Within HISS, N replacing O near the interface of an amorphous HfO2 layer on amorphous InGaZn4O7 (mixed Ga/In/Zn coordination (1/1/2), 6.5 Å inside a-InGaZn4O7 from interface 2) (remark: one site in one model; shallow levels aren't counted; includes a wider rearrangement of the stack; a more oxidized form may be more stable) is found to have a preferred charge state for a Fermi level at the valence band top of amorphous InGaZn4O7 of 5 e and a most stable charge state when EF lies at the CBM of a-InGaZn4O7 of -1 e.